Computed values

## Sr3NiBi2O9 in P-3m1
PBEsol+DMFT results
largest screened d-shell local moment in the paramagnetic phase: 0.241 μ_B
max. d-shell μ_inst: 1.304 μ_B
quasiparticle mass enhancement factor m*/m_b: 1.573

## CuAsO₄ in C2/m, monoclinic
PBEsol+DMFT results
largest screened d-shell local moment in the paramagnetic phase: 0.000 μ_B
max. d-shell μ_inst: 0.827 μ_B

## InNbCl₅ in Imma, orthorhombic
PBEsol+DMFT results
largest screened d-shell local moment in the paramagnetic phase: 0.713 μ_B
max. d-shell μ_inst: 1.659 μ_B
quasiparticle mass enhancement factor m*/m_b: 1.772

## Ba₃MnSb₂O₆ in P3̄m1, trigonal, at a pressure of 6 GPa
PBEsol+DMFT results
largest screened d-shell local moment in the paramagnetic phase: 4.710 μ_B
max. d-shell μ_inst: 4.742 μ_B

## Y₃Mn₂In₃ in P6̄2m, hexagonal
PBEsol+DMFT results
largest screened d-shell local moment in the paramagnetic phase: 3.154 μ_B
max. d-shell μ_inst: 3.387 μ_B

## Pd5S in C2/m
PBEsol+DMFT results
largest screened d-shell local moment in the paramagnetic phase: 0.054 μ_B
max. d-shell μ_inst: 0.725 μ_B
quasiparticle mass enhancement factor m*/m_b: 1.110

## Ti₉In₂GaN₃ in P3̄m1, trigonal
PBEsol+DMFT results
largest screened d-shell local moment in the paramagnetic phase: 0.279 μ_B
max. d-shell μ_inst: 1.618 μ_B
quasiparticle mass enhancement factor m*/m_b: 1.327

## Zr₃Pd₄Sb₄ in I4̄2m, tetragonal
PBEsol+DMFT results
largest screened d-shell local moment in the paramagnetic phase: 0.000 μ_B
max. d-shell μ_inst: 0.789 μ_B